Compound, Symmetry, Case, Theory, Average hole effective mass (HSE06) [m₀]
HgZnBe2Te4, Pc, -, "HSE06 with spin-orbit coupling where it matters, averaged at 300 K, over all directions", 0.41
Li2 Te2 Zn1, "Fdd2, No. 43", carriers: both, "HSE06 with spin-orbit coupling where it matters, averaged at 300 K, over all directions", 0.63
tetragonal perovskite TiSnO3, P4mm, -, "HSE06 with spin-orbit coupling where it matters, averaged at 300 K", 0.54
ordered ZrSe₁.₅S₁.₅, "Pm, No. 6", -, "HSE06 with spin-orbit coupling where it matters, averaged at 300 K, over all directions", 0.49
GeS₂ (germanium disulfide), "C2/c, No. 15", carriers: holes, "HSE06 with spin-orbit coupling where it matters, averaged at 300 K, over all directions", 1.19
Ag3 Hg1 O4 P1, "C2, No. 5", carriers: holes, "HSE06 with spin-orbit coupling where it matters, averaged at 300 K, over all directions", 0.22
Si16BC14N, P-42m, -, "HSE06 with spin-orbit coupling where it matters, averaged at 300 K, over all directions", 0.83
bismuthinite (Bi2S3), Pnma, carriers: holes, "HSE06 with spin-orbit coupling where it matters, averaged at 300 K", 1.42